Computed values

According to r²SCAN, Zn2Pd3O8 [C2/m] has an electron effective mass at 28° from the normal to the ab plane of 0.66 mₑ, an electron mass 2° off the [10$\bar{1}$] direction of 2.1 mₑ and an electron effective mass along b of 2.3 mₑ.
At the r²SCAN+rVV10 level, BaLaAuSe$_2$S [Cmcm] shows an electron effective mass along [100] of 0.57 mₑ, an electron m* (∥ c) of 1.1 mₑ and an electron effective mass along b of 1.1 mₑ.
According to r²SCAN+rVV10, BaAs [Immm] has an electron effective mass along b of 0.32 mₑ, an electron m* (∥ c) of 0.61 mₑ and an electron effective mass along [100] of 0.62 mₑ.
According to r²SCAN, Sc$_4$TiO$_4$Se$_4$ [C2/m] has an electron effective mass along b of 0.11 mₑ, a conduction-band effective mass 11° off the bc-plane normal of 0.66 mₑ and an electron effective mass m$_e$* at 11° from c of 5.8 mₑ.